When a (100)-oriented surface of high-temperature BaGeO₃ (Ge-terminated, with Ba₂O₆ beneath) is calculated with r2SCAN meta-GGA, the calculated Eg,surf is 3.38 eV.

When C substituting for N in hexagonal MoN₂ [#194] is calculated with HSE06 hybrid DFT, the trap level Et − Ev (0/-) is 0.03 eV and the trap depth Ec − Et (0/-) is 1.55 eV.

We ran r2SCAN meta-GGA on orthorhombic Ba₅Mg₂ [#72] and found that its first-neighbor distance r(Ba–Mg) is 3.77 angstrom.

When interstitial S diffusion in monoclinic HfO₂ [#14] (doubly positive) is calculated with HSE06 hybrid DFT, the migration barrier within the (1 0 0) plane is 2.51 eV.

When a (010)-oriented surface of double perovskite La₂NiIrO₆ (terminated by 2 O, with La beneath) is calculated with r2SCAN meta-GGA, the surface energy σ is 1.40 J m⁻².

When F substituting for O in orthorhombic Y₃ScO₆ [#36] (site 8b at 0.16 0.01 0.27, in the growth that favours it most) is calculated with r2SCAN with HSE06 band edges (remark: further charges may be stable), the defect formation energy at mid-gap is -1.65 eV.

When monoclinic SrV₂O₂F₈ [#12] is calculated with HSE06 hybrid DFT, the calculated monolayer bandgap Eg is 5.55 eV.

We ran HSE06 hybrid DFT on a Ta vacancy in monoclinic TbTaO₄ [#15] (remark: 4f levels left out) and found that its trap level Et − Ev (0/-) is 2.12 eV, its trap depth Ec − Et (0/-) is 3.59 eV, its trap level Et − Ev (-/2-) is 2.56 eV, its trap depth Ec − Et (-/2-) is 3.15 eV, its trap level Et − Ev (2-/5-) is 2.64 eV and its trap depth Ec − Et (2-/5-) is 3.07 eV.

We ran r2SCAN with HSE06 band edges on Fe on Ca's site in SrCa5O6 [C2/m] (site 4h at 0 0.17 0.5, in the growth that favours it most) and found that its defect formation energy at the valence band maximum (q = +3) is -2.44 eV, its defect formation energy at the valence band maximum (q = +2) is -2.29 eV, its defect formation energy at the valence band maximum (q = +1) is -1.35 eV, its defect formation energy at the valence band maximum (q = 0) is 1.32 eV and its defect formation energy at the valence band maximum (q = -1) is 5.70 eV.

We ran r2SCAN+rVV10 on a (100)-oriented surface of orthorhombic Ba₂BiInSe₅ [#36] (Ba₂BiInSe₅-terminated, with Ba₂BiInSe₅ beneath, from the bulk band edges) and found that its ionization potential is 4.96 eV.

We ran r2SCAN+U on a (100)-oriented surface of monoclinic Ti₃V₂O₉ [#15] (O-terminated, with Ti beneath, from the bulk band edges) and found that its electron affinity χ is 4.70 eV.

We ran r2SCAN meta-GGA on a (001)-oriented surface of monoclinic SrAl₂O₄ (SrO-terminated, with SrO beneath, from the bulk band edges) and found that its ionization potential is 5.77 eV.

When monoclinic Nb₂P₄O₁₅ [#4] is calculated with r2SCAN meta-GGA, the energy above the hull (EAH) is 15 meV atom⁻¹, the cohesion energy is 5.79 eV per atom and the mass per unit volume is 3.09 g/cm3.

We ran r2SCAN with HSE06 band edges on a H vacancy in trigonal BaGaSnH [#156] (in equilibrium with the phases into which the crystal would decompose) and found that its defect formation energy at mid-gap is 0.21 eV.

When a randomly mixed alloy of Mg₀.₆₂₅Zn₀.₃₇₅SiP₂ [#122] is calculated with r2SCAN meta-GGA, the mixing energy is 11.8 meV atom⁻¹, the interaction parameter Ω is 0.201 eV per shared site, the mass per unit volume is 2.67 g/cm3 and the relative volume of mixing ΔV_mix/V_Vegard is 0.1 %.

We ran r2SCAN meta-GGA on a (101)-oriented surface of tetragonal HfTi₂Ni₄Sb₄ [#121] (terminated by half a plane of Sb, with Ni beneath, from the bulk band edges) and found that its electron affinity χ is 3.99 eV.